Relaxed structures from a DFT study of Si on Hf's site near the interface of monoclinic HfO2(001) on amorphous SiO2

They can include metastable forms and reference structures, such as a clean host or a free molecule. Learned potentials proposed many of the starting structures, and made any amorphous part.

A periodic cell (Hf99O356Si79), relaxed in HSE06:
534
Lattice="11.5873 11.5557 0 -11.3424 11.5557 0 0 0 26.6217" pbc="T T T"
O -0.962 1.835 0.118
O 0.543 4.085 0.062
O 2.886 8.655 0.078
O -3.52 8.806 0.088
O 7.94 8.839 0.112
O -8.006 11.332 0.093
O 3.46 11.335 0.102
O -0.837 13.383 0.117
O 0.649 15.64 0.066
O 2.999 20.207 0.095
O 1.209 6.742 0.23
O 1.306 18.292 0.227
O -5.189 15.71 0.325
O 6.297 15.721 0.329
O -1.838 5.309 0.501
O 0.594 9.308 0.516
O -8.55 13.862 0.51
O 2.907 13.862 0.524
O -1.72 16.849 0.53
O 0.706 20.86 0.515
Hf -5.764 11.394 0.647
O -3.879 11.81 0.617
O 7.579 11.82 0.628
O 5.469 7.029 0.731
Hf 5.691 11.409 0.676
O -6.01 7.021 0.762
Hf 3.561 6.788 0.913
Hf -1.466 9.015 0.974
Hf 3.669 18.345 0.951
Hf -1.348 20.569 0.977
Hf 0.789 2.235 1.229
Hf 0.91 13.791 1.237
Hf -3.693 4.491 1.272
Hf -3.591 16.046 1.268
Hf -2.218 12.35 1.417
Hf 9.246 12.348 1.417
Hf -6.627 14.748 1.389
Hf 4.853 14.761 1.404
Hf 0.126 5.591 1.591
Hf -9.063 10.102 1.558
Hf 2.399 10.1 1.554
Hf 0.241 17.144 1.595
Hf -4.648 8.001 1.679
Hf 6.816 7.999 1.683
O 3.613 4.922 1.763
O -10.149 11.874 1.784
O 1.313 11.874 1.79
O -3.036 14.243 1.83
O 8.436 14.242 1.836
O 3.734 16.47 1.768
O -5.62 9.739 1.884
O 5.843 9.737 1.89
O -0.837 7.357 2.017
O -0.726 18.909 2.016
O -1.344 10.695 2.405
O 10.12 10.692 2.407
O -5.884 13.007 2.363
O 5.584 13.01 2.375
O 0.895 3.778 2.547
O -3.726 6.175 2.476
O -3.611 17.728 2.477
O 3.267 8.349 2.558
O -8.191 8.355 2.572
O 1.017 15.336 2.555
O -0.646 1.747 2.745
O -2.854 8.675 2.719
O 8.606 8.671 2.729
O -7.625 10.958 2.798
O 3.838 10.962 2.797
O -0.528 13.302 2.752
O -5.048 15.576 2.844
O 6.422 15.577 2.844
O 1.778 17.826 2.841
O 1.639 6.257 2.867
O -1.166 5.111 3.218
O -7.819 14.409 3.215
O 3.653 14.417 3.229
O -1.038 16.671 3.235
O 1.233 9.737 3.27
O -3.209 12.116 3.288
O 8.258 12.113 3.294
O 1.357 21.293 3.271
O -5.582 7.588 3.496
O 5.864 7.578 3.485
Hf 2.612 4.618 3.706
Hf -1.982 6.973 3.716
Hf 4.818 9.349 3.746
Hf -11.142 11.555 3.657
Hf 0.323 11.556 3.668
Hf -4.207 13.846 3.699
Hf 7.26 13.847 3.702
Hf 2.729 16.181 3.706
Hf -1.863 18.525 3.722
Hf -6.638 9.353 3.754
Hf -7.378 12.612 4.026
Hf 4.076 12.618 4.035
Hf 1.751 7.937 4.136
Hf -2.814 10.305 4.11
Hf 8.649 10.3 4.108
Hf 1.879 19.492 4.14
Hf -0.618 3.358 4.162
Hf -5.161 5.697 4.189
Hf -0.505 14.911 4.171
Hf -5.044 17.248 4.188
O -9.416 12.339 4.412
O 2.04 12.355 4.42
O -2.618 3.039 4.529
O 4.303 5.39 4.502
O -4.826 10.043 4.466
O 6.636 10.027 4.469
O -2.507 14.591 4.532
O 4.431 16.954 4.487
O -0.255 7.548 4.593
O -0.131 19.116 4.577
O -5.494 12.878 5.049
O 5.968 12.878 5.045
O 1.29 3.649 5.1
O -3.256 5.937 5.136
O -0.941 10.562 5.06
O 10.527 10.559 5.054
O 1.406 15.208 5.109
O -3.147 17.497 5.133
O -7.834 8.258 5.165
O 3.62 8.266 5.151
O -0.322 1.469 5.341
O -2.528 8.394 5.371
O -7.099 10.727 5.358
O 4.364 10.735 5.35
O -0.212 13.035 5.358
O -4.756 15.344 5.408
O 6.718 15.34 5.398
O 2.176 17.641 5.429
O -2.405 19.943 5.387
O 2.06 6.09 5.47
O 1.339 9.005 5.905
O -3.208 11.313 5.934
O 8.259 11.302 5.932
O -7.763 13.618 5.881
O 3.699 13.619 5.898
O 1.471 20.535 5.928
O -0.977 4.405 5.963
O -0.87 15.948 5.967
O -5.52 6.591 6.062
O 5.934 6.603 6.058
Hf 1.589 1.728 6.273
Hf -0.633 8.644 6.348
Hf -5.202 10.969 6.311
Hf 6.263 10.967 6.302
Hf 1.694 13.316 6.292
Hf -2.997 4.065 6.362
Hf 3.919 6.356 6.403
Hf -2.884 15.613 6.373
Hf 4.038 17.92 6.387
Hf -0.504 20.176 6.353
Hf 3.082 9.686 6.722
Hf -1.485 12.006 6.747
Hf 10.009 11.969 6.717
Hf -6.048 14.31 6.727
Hf 5.42 14.318 6.721
Hf 0.75 5.075 6.808
Hf -3.776 7.356 6.807
Hf -8.367 9.658 6.756
Hf 0.871 16.633 6.799
Hf -3.661 18.903 6.808
O -4.778 9.123 7.094
O 6.686 9.124 7.114
O -9.325 11.451 7.064
O 2.12 11.478 7.053
O 4.463 16.093 7.145
O 4.331 4.531 7.163
O -2.42 13.814 7.182
O 9.095 13.801 7.15
O -0.118 6.891 7.281
O -0.054 18.421 7.254
O 1.61 3.342 7.697
O 3.952 7.99 7.748
O -0.619 10.303 7.665
O -5.166 12.612 7.697
O 6.312 12.614 7.665
O 1.743 14.927 7.721
O -0.491 21.825 7.657
O -2.898 5.657 7.806
O -7.477 7.962 7.774
O -2.813 17.206 7.795
O 0.083 1.249 7.936
O -6.699 10.531 7.945
O 4.762 10.53 7.937
O -2.118 8.204 8.01
O 0.193 12.868 7.971
O -4.383 15.184 8.029
O 7.128 15.184 7.997
O 2.445 5.896 8.147
O 2.55 17.477 8.053
O -2.023 19.744 8.05
O 1.948 9.332 8.467
O 8.929 11.642 8.525
O -2.553 11.668 8.544
O -7.128 13.976 8.509
O 4.371 13.988 8.533
O 2.118 20.852 8.522
O -0.334 4.71 8.633
O -0.232 16.273 8.62
O -4.799 7.048 8.692
O 6.621 7.033 8.692
Hf -5.808 8.822 8.947
Hf 5.641 8.804 8.935
Hf -10.384 11.098 8.899
Hf 1.057 11.16 8.888
Hf 8.003 13.43 8.903
Hf 3.297 4.173 9.008
Hf -3.505 13.438 8.976
Hf 3.418 15.768 8.979
Hf -1.229 6.548 9.088
Hf -1.149 18.07 9.089
Hf 0.11 2.847 9.292
Hf -6.669 12.165 9.323
Hf 4.797 12.166 9.289
Hf 2.409 7.639 9.401
Hf -2.085 9.84 9.376
Hf 9.357 9.833 9.369
Hf 0.225 14.474 9.401
Hf -4.373 5.216 9.457
Hf -4.302 16.744 9.47
Hf 2.597 19.108 9.473
O -4.089 9.585 9.698
O 7.36 9.553 9.727
O -8.659 11.804 9.712
O 2.806 11.823 9.681
O 5.205 16.449 9.844
O -1.842 2.438 9.867
O 4.972 4.982 9.881
O -1.764 14.011 9.901
O 0.627 18.645 9.939
O 0.527 7.116 9.975
O -0.199 10.173 10.23
O -0.102 21.673 10.212
O 1.937 3.15 10.273
O 6.679 12.405 10.262
O 2.098 14.755 10.312
O -7.046 7.747 10.395
O 4.321 7.681 10.361
O -4.848 12.438 10.36
O -2.452 16.975 10.43
O -2.486 5.409 10.483
O -6.346 10.236 10.518
O 5.106 10.2 10.521
O 7.46 14.854 10.53
O 0.455 0.97 10.556
O 0.565 12.583 10.573
O -4.09 14.882 10.586
O 2.95 17.154 10.649
O -1.78 7.98 10.654
O -1.668 19.483 10.741
O 2.589 5.344 10.986
O 2.117 8.877 11.043
O -7.137 13.322 11.018
O 8.959 10.949 11.148
O -2.489 10.976 11.128
O 4.419 13.202 11.063
O 2.224 20.353 11.138
O -0.113 3.752 11.208
O -0.155 15.459 11.251
O -4.766 6.117 11.472
Hf 2.421 12.796 11.541
O -4.704 17.706 11.54
Hf -2.224 3.596 11.593
Hf 4.666 6.01 11.645
Hf -4.403 10.479 11.598
Hf 7.043 10.47 11.61
Hf -9.022 12.757 11.577
Hf -2.226 15.166 11.616
Hf 4.818 17.468 11.625
Si 1.433 4.266 11.671
Hf 0.234 19.787 11.726
Hf 0.171 8.328 11.753
Hf 10.754 11.514 11.845
Hf 6.233 13.774 11.802
Hf -7.586 9.426 11.92
Hf 3.821 9.499 11.911
Hf -0.726 11.567 11.868
Hf -5.42 13.735 12.014
Hf 1.614 16.149 12.032
Hf -3.039 7.039 12.275
O -3.883 8.752 12.297
O -8.41 11.114 12.326
O 7.49 8.763 12.364
O 2.975 11.157 12.351
Hf -2.946 18.59 12.37
O 5.14 15.458 12.493
O -6.471 15.561 12.555
O 1.572 18.372 12.586
O 2.365 3.196 12.69
O -0.331 21.378 12.726
O -0.465 9.877 12.753
O 9.763 13.181 12.799
O -1.734 13.257 12.809
O 2.651 14.467 12.843
O -4.091 12.157 12.907
O 7.32 12.26 12.877
O 0.829 5.065 12.997
O -0.98 6.997 12.967
O -7.469 7.619 12.986
O 4.098 7.742 13.005
O 7.764 14.654 13.018
O 1.485 7.521 13.086
O -5.956 10.303 13.1
O 5.426 10.575 13.082
O -3.807 14.602 13.086
O -2.068 16.502 13.1
O -1.814 4.701 13.156
O -10.609 12.2 13.151
O 0.787 12.266 13.197
O -0.872 18.596 13.154
O 3.378 16.869 13.31
Si 3.572 3.936 13.54
O -6.492 12.892 13.521
O 4.917 13.238 13.575
Si 8.375 13.282 13.644
Si 4.09 14.755 13.552
Si 2.826 18.375 13.604
Si -0.551 5.558 13.668
O 3.356 5.562 13.656
Si -3.126 13.243 13.664
O 0.532 16.293 13.659
Si 2.805 7.111 13.824
Si -0.809 17.114 13.938
O -3.374 6.84 14.235
Si -6.241 11.457 14.228
Si 5.148 11.696 14.221
O 1.742 21.336 14.253
O 1.657 9.979 14.414
O -3.245 18.53 14.354
Si -10.572 11.264 14.464
Si 0.834 11.401 14.557
O -7.624 14.861 14.971
O -7.449 10.825 15.087
O 10.857 11.04 15.083
O -0.654 11.052 15.15
O 3.894 11.225 15.07
O 3.99 15.034 15.101
O 2.416 18.92 15.067
O -0.414 5.369 15.288
O 2.64 7.647 15.347
O -3.173 13.225 15.285
O 8.325 13.274 15.266
O -2.323 8.948 15.431
O -5.148 11.652 15.411
O 6.263 11.86 15.365
O -0.979 16.931 15.54
Si 1.725 20.316 15.528
O 8.972 9.165 15.553
Si -3.078 7.515 15.651
Si 1.749 8.969 15.69
O -9.699 11.928 15.671
O 1.628 12.162 15.774
Si -3.097 19.266 15.759
O 0.172 20.178 15.919
Si -1.056 9.736 16.022
Si -0.964 21.345 16.009
O 0.212 8.714 16.09
Si -4.495 12.878 16.212
Si 7.013 12.982 16.231
Si -8.485 11.026 16.281
Si 2.923 11.352 16.338
O -5.461 14.195 16.336
O 6.781 7.898 16.385
O 6.145 14.351 16.443
Si -6.857 15.02 16.386
O -4.44 7.736 16.475
Si 4.766 15.221 16.492
O 4.629 5.06 16.624
O -2.179 6.611 16.669
O -9.045 9.543 16.692
O 4.938 16.816 16.662
Si -0.859 5.714 16.828
O 2.509 9.855 16.828
O -2.301 18.494 16.973
Si -1.1 17.422 17.072
O 0.381 6.508 17.484
O -1.39 10.224 17.51
O 10.282 10.32 17.514
O -7.846 11.785 17.544
O 3.649 12.129 17.536
O -7.891 14.433 17.465
O 0.277 18.125 17.541
O 4.612 7.625 17.626
O -6.748 7.774 17.556
O 3.742 14.741 17.636
O 7.319 12.338 17.68
O -4.164 12.37 17.713
Si -5.21 8.289 17.759
Si 6.087 8.308 17.765
O -4.935 9.864 17.847
Si 4.36 17.799 17.823
Si 4.277 6.051 17.867
O 6.266 9.902 17.87
O -1.157 4.541 17.969
O 2.773 17.698 18.011
O -1.337 16.273 18.231
O 2.754 5.916 18.319
Si -8.252 13.138 18.341
Si 3.281 13.426 18.43
O 1.519 1.518 18.67
Si -4.378 11.102 18.722
Si 7.01 11.083 18.69
O 1.704 13.398 18.724
Si 1.351 17.935 18.722
Si 1.293 6.359 18.799
O 5.234 5.511 19.049
Si -1.381 10.615 19.06
Si 10.052 10.567 19.078
O -4.753 7.666 19.198
O 6.695 7.694 19.151
O 5.063 17.265 19.172
O 8.447 10.663 19.331
O -0.482 11.933 19.285
Si -0.683 4.337 19.545
O -2.946 10.826 19.451
O 10.82 11.917 19.5
O 1.339 7.746 19.599
O 0.846 16.693 19.633
O 1.428 19.247 19.642
O 0.655 5.221 19.744
O -7.348 13.243 19.659
Si -0.594 15.94 19.667
Si 0.408 1.406 19.842
O -5.524 11.325 19.84
O 5.942 11.417 19.849
Si 0.55 13.051 19.806
O 4.153 13.385 19.768
O -0.336 2.821 19.931
O -0.692 9.435 19.936
O -0.607 20.924 19.932
Si -5.348 6.407 20.013
Si 6.226 6.382 19.967
O -0.336 14.381 19.961
O -4.17 5.352 20.259
O -3.849 17.034 20.32
Si 0.749 8.935 20.488
O -9.647 10.098 20.46
O 1.854 10.126 20.451
Si 0.838 20.455 20.504
O -1.738 4.801 20.688
Si -6.501 12.308 20.66
Si 4.966 12.364 20.708
O -1.463 16.422 20.953
O -10.145 12.526 21.209
O 1.304 12.554 21.173
O 5.415 6.741 21.336
Si -3.144 4.966 21.44
O -6.025 6.787 21.442
O -7.645 11.526 21.542
O 3.808 11.566 21.548
O -5.464 13.239 21.47
Si -9.248 11.209 21.585
Si 2.207 11.247 21.574
O 6.007 13.221 21.579
Si -2.941 16.566 21.563
O -6.095 15.706 21.946
O 0.575 8.484 22.04
O 5.359 15.713 21.99
O -3.562 15.148 22.131
O 7.901 15.128 22.122
O 0.665 20.023 22.06
Si -5.059 14.526 22.338
Si 6.404 14.541 22.392
Si 5.041 5.666 22.483
Si 5.171 17.227 22.544
O -3.146 6.173 22.557
O -2.986 17.743 22.698
O -9.72 10.579 23.024
O 1.722 10.619 23.012
O 3.561 5.787 23.062
O 3.688 17.36 23.109
Si 0.761 9.337 23.399
Si 0.88 20.876 23.414
O -5.412 5.834 23.798
O -5.322 17.415 23.755
Si -4.011 6.6 23.885
O -0.676 9.814 23.941
O -5.266 13.995 23.867
O 6.215 14.056 23.936
Si -3.929 18.164 23.964
O -0.546 21.375 23.963
O -4.294 8.16 24.19
O 7.132 8.168 24.248
O -1.197 12.252 24.343
O 10.26 12.256 24.345
O -0.232 2.989 24.431
O 1.756 4.616 24.367
O -0.095 14.536 24.43
O 1.84 16.231 24.379
Si 3.256 5.155 24.531
O -3.169 10.405 24.492
O 8.295 10.405 24.498
O 1.34 8.413 24.594
O -7.803 12.993 24.586
O 3.674 13.001 24.602
Si 3.351 16.731 24.569
O 1.457 19.946 24.602
O -0.676 5.523 24.761
Si -1.644 10.759 24.8
Si 9.818 10.764 24.809
O -0.631 17.046 24.771
Si -6.508 13.974 24.881
Si 4.951 14 24.918
O -7.141 15.446 24.911
O 4.279 15.456 24.959
Si 0.369 4.349 25.071
Si 0.461 15.911 25.078
Si -0.367 1.615 25.218
O -3.244 6.02 25.186
Si -0.237 13.163 25.219
Si -4.169 9.383 25.265
Si 7.284 9.41 25.293
O -3.205 17.574 25.294
Si -1.746 6.215 25.747
O 3.464 6.215 25.674
O -5.499 10.167 25.698
O 5.957 10.2 25.714
O -10.204 12.642 25.681
O 1.266 12.632 25.682
O 3.572 17.789 25.708
Si -1.669 17.757 25.778
O -1.292 7.718 26.013
Si -8.566 12.659 25.979
Si 2.9 12.662 25.989
O -1.209 19.261 26.019
Si 1.385 8.22 26.192
Si 1.503 19.768 26.2
O -1.485 10.751 26.418
O 9.974 10.761 26.427
O -6.114 13.379 26.357
O 5.343 13.396 26.389
